Simulation summary

## iridium oxide (IrO2) [P4_2/mnm], point defect Cl_{i}, Cl_O plus the kicked-out O atom, p_HCl = p_H2 = 1 bar, competing compounds not considered
PBEsol on rescaled r²SCAN geometries results
remark: not checked against measurements
log10 of the solubility in Cl atoms per host atom (100 °C): -98.9
log10 of the solubility in Cl atoms per host atom (400 °C): -56.8
log10 of the solubility in Cl atoms per host atom (800 °C): -37.2